## RuCo4Al2Si3 (space group Amm2, #38)
PBEsol results
average distance d_avg from Si to the 8 nearest atoms: 2.429 Å

## Y2SiGe2 (space group C2/m, #12)
r²SCAN results
average distance d_avg from Si to the 8 nearest atoms: 2.878 Å